Simulation summary

adsorbate-free Cu(111), Ta atom (in Cl4Ta; bonded to 4 Cl, and to 4 Cu of the surface) of the adsorbed product of the step TaCl5 → TaCl4* + Cl*, surface coverage 1.14 nm⁻² by r2SCAN+rVV10 (remark: the product may have lower forms) => smallest bonded Ta–Cl distance 2.29 Å, max. Ta-Cl bond distance 2.41 Å, minimum Ta–Cu bond distance to the substrate 2.41 Å, longest adsorbate–surface Ta–Cu bond 3.10 Å, height z (z = 0 at the top heavy atom of the adsorbate-free surface) 2.2 Å